Calculated properties

crystal & space group & system & functional & remark & result & experimental value \\
\hline
tetragonal ordered Sn₀.₅Si₀.₅O₂ & P4̄2₁m, #113 & biaxially strained by +0.75% in the (001) plane & PBE+D3 & - & harmonic average of the effective mass of holes over crystal directions 1.644 m_e & - \\
Y2GaAlN4 & P3m1 & - & DFT-PBE & - & GH 39.58 GPa; E_VRH 107.4 GPa; elastic stiffness c11 182.3 GPa; elastic stiffness c12 85.24 GPa; elastic stiffness c13 99.54 GPa & - \\
cubic iron platinum & Pm3̄m, #221 & - & PW91 & not the ground state & net magnetization 1.76 μB/atom & FePt (L1_0, P4/mmm): saturation moment per atom = 1.7 μB (approximate value, magnetometry) \\
AlGa3B4N4P4 & P-6m2 & +3% biaxial strain in the (0001) plane, other dimensions held & PBE+D3(BJ) & doubtful: the gap is so narrow that the bands may be inverted & harmonic average of the effective mass of holes over crystal directions 1.138 m_e & - \\
cubic calcium chloride & Fm3̄m, #225 & biaxially strained by +3% in the (001) plane & AM05 & - & lowest optical phonon frequency at Γ (imaginary shown as negative) 119.8 cm⁻¹; mean electronic dielectric constant ε∞ 3.083; zero-frequency electronic refractive index (directional average) 1.756; linear birefringence (e-ray index minus o-ray index) -0.005 & unstrained CaCl2 (phase not stated): refractive index = 1.52 (orthorhombic) \\
trigonal Ge₂Si₅C₅ & P3m1, #156 & at a pressure of 1 GPa & GFN1-xTB (tight binding) & doubtful: it relaxed to a cell whose proportions differ from the given one's by over 8% & atomic volume 13.6 A^3/atom & - \\
trigonal InB₂AlN₄ & P3m1, #156 & - & PW91 & - & harmonic average of the effective mass of holes over crystal directions 0.814 m_e & - \\
HfTa2Nb3C6 & Cm & - & PET-MAD-S 1.6 (machine-learned potential) & - & compression modulus 249 GPa & - \\
tetragonal zirconium diselenide & P4₂/nmc, #137 & at a pressure of 2 GPa & DFT-PBE & - & atomic volume 23.6 A^3/atom & - \\
rhombohedral Ga₇N₂P₅ & R3m, #160 & biaxially strained by +1% in the (0001) plane & DFT (LDA) & - & atomic volume 17.6 A^3/atom & - \\
tetragonal niobium dioxide & I4₁/a, #88 & biaxially strained by -1.5% in the (001) plane & DFT-PBEsol & - & E(ε) − E(0) 5.928 meV/atom; average in-plane stress (tensile positive) -5.261 GPa & - \\
trigonal SnPt₂Se₆ & P3̄m1, #164 & - & PBE+D3(BJ) & - & enthalpy of formation -0.37 eV atom⁻¹ & - \\